Computed values

trigonal TlPt2S3 [P-3m1, trigonal] by HSE06 with spin-orbit coupling => calculated band gap 1.12 eV
hexagonal BaZnSi [P-6m2, hexagonal] by r2SCAN meta-GGA => density 4.78 g/cm³, cohesive energy 3.19 eV/atom, states at Fermi level 0.26 per eV per atom
rock-salt NaF [Fm-3m] by HSE06 hybrid DFT => net magnetic moment 0.00 μB/atom
monoclinic CaVO3 [C2/c, monoclinic] by r2SCAN+U => calculated least direct gap 0.18 eV
monoclinic CsGaCl4 [Cc, monoclinic] by HSE06 hybrid DFT => calculated band gap 5.79 eV
triclinic Li10Be2O7 [P1, triclinic] by DFT (PBE) => calculated least direct gap 4.66 eV
rhombohedral BiMnSe2Br [R3m, rhombohedral] by r2SCAN+rVV10 => net magnetic moment 0.00 μB/atom
monoclinic Rb2SrHfO4 [P2/c, monoclinic] by r2SCAN meta-GGA => net magnetic moment 0.00 μB/atom